DFT results

- F9K3Ni2Zn (P4/mmm, tetragonal): r2SCAN+U E above hull 1 meV/atom, density ρ 4.00 g cm⁻³
- Cl2F4LiRu (P-421m, tetragonal): r2SCAN+rVV10 shifted to the HSE06 gap n(E ⊥ c) at 589 nm 2.67, n (E ∥ c, λ = 589 nm) 2.43
- Ti2AuAl3 (R-3m): r2SCAN meta-GGA unscreened free-carrier plasma energy ħω_p 3.67 eV, lowest bare plasma energy over all polarisations 3.56 eV, energy of the lowest plasmon mode 16.82 eV, αs (opaque sample) 45 %, fraction of daylight transmitted by a 10-nm-thick film 27 %, hyperbolic window width 0.00 eV
- CsGaSe2-mC64 (C2/c, monoclinic): r2SCAN+rVV10 E(VB) − E(VB−1) 0.00 eV
- C9H11AlO2Se (P-1, triclinic): r2SCAN+rVV10 electric field gradient Vzz at Al -7.34 ×10²¹ V/m², aluminum electric field gradient (EFG) asymmetry parameter 0.53, magnitude of e²qQ/h at the Al site 26.0 MHz, highest nuclear quadrupole resonance frequency of aluminum 7.44 MHz, electric field gradient Vzz at Se -49.9 ×10²¹ V/m², selenium electric field gradient (EFG) asymmetry parameter 0.69
- Bi3Cr2FeO12 (C2/c, monoclinic): r2SCAN+U shifted to the HSE06 gap RI at 589 nm (along b) 2.51, n(589 nm) at 34° from the a axis 2.67, n at 589 nm along the indicatrix axis 50° from the crystallographic c axis 2.70
- MgIrAsO6 (P-31c): r2SCAN meta-GGA Ir 5d projected DOS at the Fermi level (states/eV per Ir atom) 0.51, As 4s projected DOS at the Fermi level (states/eV per As atom) 0.017, As 4p projected DOS at the Fermi level (states/eV per As atom) 0.008, O 2p projected DOS at the Fermi level (states/eV per O atom) 0.082
- Ba2OS (Pmn21): r2SCAN+rVV10 avg. Bader charge (Ba) 1.45 e, avg. Bader charge (O) -1.47 e, avg. Bader charge (S) -1.44 e
- C6H5F (P43212, tetragonal): r2SCAN+rVV10 electric field gradient Vzz at F 27.1 ×10²¹ V/m², fluorine electric field gradient (EFG) asymmetry parameter 0.18
- CaMnO8S2 (C2/m, monoclinic): r2SCAN+U valence-band separation Ev1 − Ev2 within the VBM spin channel 0.28 eV
- Al2CrFeIr2Ti2 (P-4m2, tetragonal): r2SCAN meta-GGA magnitude of e²qQ/h at the Cr site 3.69 MHz, highest nuclear quadrupole resonance frequency of chromium 1.86 MHz, electric field gradient Vzz at Fe 1.35 ×10²¹ V/m², iron electric field gradient (EFG) asymmetry parameter 0.47, electric field gradient Vzz at Al 0.04 ×10²¹ V/m²
- calcium zirconium sulfide (CaZrS3) (Pnma, orthorhombic): r2SCAN meta-GGA minimum Zr–S interatomic distance 2.54 Å, minimum Ca–S interatomic distance 2.75 Å
- F5Fr2Tl (P4/mmm, tetragonal): r2SCAN meta-GGA E above hull 0.0 meV/atom, density ρ 6.04 g cm⁻³, ΔHf (incl. SOC) -2.499 eV/atom
- Pd4Pt (R-3m, rhombohedral): r2SCAN meta-GGA mean Bader basin volume V_Bader of Pd 14.8 Å³, mean Bader basin volume V_Bader of Pt 16.1 Å³
- SrSbO2I (Cmcm): r2SCAN shifted to the HSE06 gap long-wavelength index of refraction 2.10, high-frequency dielectric constant 4.43, refractive index n (λ = 589 nm) 2.17, birefringence in the long-wavelength limit 0.093, birefringence Δn at 589 nm 0.098, Abbe number 22
- AlCu3Pt12 (P4/mmm, tetragonal): r2SCAN meta-GGA avg. Bader charge (Pt) -0.31 e, avg. Bader charge (Cu) 0.51 e, avg. Bader charge (Al) 2.23 e
- AuCTi2 (Cmcm, orthorhombic): r2SCAN meta-GGA (remark: metallic, and in good metals electrons carry most of the heat) bulk modulus divided by modulus of rigidity 2.60, compressional wave velocity 5.39 km/s, shear wave velocity 2.72 km/s, mean acoustic wave velocity 3.05 km/s, θD 379 K, glass limit of κ_lat 1.1 W/(m·K)
- CsRbPb2F6 (Amm2): r2SCAN shifted to the HSE06 gap+SOC long-wavelength index of refraction 1.68, high-frequency dielectric constant 2.81, refractive index n (λ = 589 nm) 1.71, birefringence in the long-wavelength limit 0.023, birefringence Δn at 589 nm 0.029, Abbe number 25
- Ca2PtSi (Amm2, orthorhombic): r2SCAN meta-GGA E_f -0.85 eV/atom
- ClFr2HO (P21/m, monoclinic): r2SCAN+rVV10 hole effective mass along b 2.2 m_e, c-axis hole mass mh,c 6.8 m_e
- Sr5(O2)(PO4)3 (P63/m): r2SCAN meta-GGA density of states at the Fermi energy 0.065 per eV per atom
- BiClO2Zn (P21/m, monoclinic): r2SCAN+rVV10 hole effective mass along b 0.96 m_e, hole effective mass at 6° from the c axis 1.9 m_e, mh* (6° from a*) 5.7 m_e
- β-K2SO4-type rubidium tetrabromozincate: HSE06 hybrid DFT computed bandgap 4.96 eV
- LaNi2Th (P21/m, monoclinic): r2SCAN meta-GGA interband ε2 at 0.5 eV 75, interband ε2 at 0.75 eV 49, interband ε2 at 1 eV 38, interband ε2 at 1.25 eV 29, interband ε2 at 1.5 eV 25, interband ε2 at 2 eV 22